Calculated properties

With r2SCAN+rVV10, we obtain for monoclinic FeHfZrS5 (P2/c) a density of 4.66 g/cm³, an energy above competing phases of 10 meV/atom, a cohesive energy of 5.60 eV/atom and a states at Fermi level of 0.11 per eV per atom.
With r2SCAN+rVV10, we obtain for tetragonal NiAgZnBi2 (P4/nmm) a density of 10.67 g/cm³, an energy above competing phases of 156 meV/atom, a cohesive energy of 2.92 eV/atom and a states at Fermi level of 0.39 per eV per atom.
With r2SCAN+rVV10, we obtain for monoclinic Bi3GaTe6 (P21/c) a density of 6.98 g/cm³, an energy above competing phases of 8 meV/atom and a cohesive energy of 2.86 eV/atom.
With r2SCAN+rVV10, we obtain for trigonal CoHf2Se6 (P-3m1) a density of 7.21 g/cm³, an energy above competing phases of 38 meV/atom, a cohesive energy of 4.96 eV/atom and a states at Fermi level of 0.06 per eV per atom.
Calculations on Ga3C (C2) with DFT (r2SCAN) yield a density of 5.50 g/cm³, an energy above competing phases of 30 meV/atom, a cohesive energy of 4.00 eV/atom and a states at Fermi level of 0.14 per eV per atom.
With DFT (r2SCAN), we obtain for monoclinic Zr2GeO6 (P21/c) a density of 5.83 g/cm³ and a cohesive energy of 6.66 eV/atom.
With DFT (r2SCAN), we obtain for monoclinic Ba2AgTaO5 (P21/m) a density of 6.92 g/cm³, an energy above competing phases of 37 meV/atom and a cohesive energy of 5.93 eV/atom.
Calculations on AlTi2N3 (R3m) with DFT (r2SCAN) yield a density of 4.61 g/cm³, an energy above competing phases of 131 meV/atom, a cohesive energy of 6.26 eV/atom and a states at Fermi level of 0.28 per eV per atom.
Calculations on trigonal MnCoPt (P-3m1) with DFT (r2SCAN) yield a density of 12.29 g/cm³, an energy above competing phases of 242 meV/atom, a cohesive energy of 4.81 eV/atom and a states at Fermi level of 0.60 per eV per atom.
Calculations on tetragonal W5Si2 (P4/mmm) with DFT (r2SCAN) yield a density of 14.45 g/cm³, an energy above competing phases of 199 meV/atom, a cohesive energy of 6.96 eV/atom and a states at Fermi level of 0.59 per eV per atom.
With DFT (r2SCAN), we obtain for monoclinic LaMg3N3 (C2/m) a density of 4.29 g/cm³, an energy above competing phases of 36 meV/atom and a cohesive energy of 4.41 eV/atom.
Calculations on triclinic BaCu4N2 (P-1) with DFT (r2SCAN) yield a density of 6.71 g/cm³, an energy above competing phases of 115 meV/atom, a cohesive energy of 4.06 eV/atom and a states at Fermi level of 0.32 per eV per atom.